First-principles data

[r²SCAN+D3(BJ)] orthorhombic C₄H₆I₂N₂Zn [Cmcm]: longest I bond length in the first coordination shell = 2.542 angstrom
[HSE06] C4H7I2NTe2 [Cc], +3.6% uniaxial strain along [001], other dimensions held (remark: doubtful: the result may have an error that comes from the set-up or the analysis): longest I bond length in the first coordination shell = 3.687 angstrom